First-principles data

Compound  Case  Method  Remark  Strongest-binding-site segregation energy, relative to the most stable site in bulk Ir (negative if bound) [eV]
P-decorated Σ9 (114)[11̄0] symmetric tilt grain boundary in fcc Ir  with 0.8 solute atoms per square nanometre  r²SCAN  this method missed its lab check; a lower structure may exist  -2.23